At the PET-OMAD-S (machine-learned potential) level, Ge₃N₈Si₃ [P6̄] (+1.2% (0001) biaxial strain) shows a strain-induced change in total energy of 4.454 meV atom⁻¹ and a direction-averaged in-plane stress σip (positive for tension) of 5.228 GPa.

At the PET-OMat-S (machine-learned potential) level, HfN₆Zr₅ [P6̄m2] (-2.4% (112̄0) biaxial strain) shows a strain-induced change in total energy of 23.21 meV atom⁻¹ and a direction-averaged in-plane stress σip (positive for tension) of -13.11 GPa.

At the DFT-PBEsol level, Mg3Sb2P4 [P-43m] (+3.6% biaxial strain in the (001) plane) (remark: doubtful) shows a strain-induced change in total energy of 12.20 meV atom⁻¹.

According to GFN1-xTB (tight binding), Co3NiSi8 [Pmmm] (+3% uniaxial strain along [001]) has a strain-induced change in total energy of 4.098 meV atom⁻¹ and a uniaxial tensile stress (negative in compression) of 3.369 GPa.

According to EAM (force field), CoFe [Amm2] (ε_[001] = -1.5%, uniaxial) has a strain-induced change in total energy of 1.406 meV atom⁻¹ and a uniaxial tensile stress (negative in compression) of -2.586 GPa.

According to PET-OMat-S (machine-learned potential), B4 MgO (+3% (112̄0) biaxial strain) has a strain-induced change in total energy of 11.82 meV atom⁻¹ and a direction-averaged in-plane stress σip (positive for tension) of 5.349 GPa.

At the SevenNet-l3i5 (machine-learned potential) level, AlFeLa₂O₆ [R3̄] (-1.5% (0001) biaxial strain) shows a strain-induced change in total energy of 5.032 meV atom⁻¹ and a direction-averaged in-plane stress σip (positive for tension) of -4.103 GPa.

According to MACE-MPA-0 (machine-learned potential), Ge₃Ti₃V₂ [P6₃/mcm] (ε_[0001] = +1.6%, uniaxial) has a strain-induced change in total energy of 3.550 meV atom⁻¹ and a uniaxial tensile stress (negative in compression) of 4.576 GPa.

According to SevenNet-l3i5 (machine-learned potential), O₉Pb₃Ti₂Zr [P4mm] (-2% (001) biaxial strain) (remark: doubtful: it relaxed to a cell whose proportions differ from the given one's by over 8%) has a strain-induced change in total energy of 4.419 meV atom⁻¹ and a direction-averaged in-plane stress σip (positive for tension) of -2.562 GPa.

At the r2SCAN+rVV10 level, CuAu-ordered AsGa₂P (+0.5% (001) biaxial strain) shows a strain-induced change in total energy of 0.392 meV atom⁻¹ and a direction-averaged in-plane stress σip (positive for tension) of 0.726 GPa.

At the DFT (LDA) level, AlAs₂Ga₂P [Imm2] (ε_[001] = +1.2%, uniaxial) shows a strain-induced change in total energy of 0.809 meV atom⁻¹ and a uniaxial tensile stress (negative in compression) of 1.020 GPa.

At the DFT (r2SCAN) level, a two-dimensional (2D) nanosheet of Bi₂Se₂Te (biaxial strain ε∥ = +2%) shows a strain-induced change in total energy of 5.998 meV atom⁻¹ and a mean in-plane stress (σxx + σyy)/2 (negative in compression) of 1.512 N/m.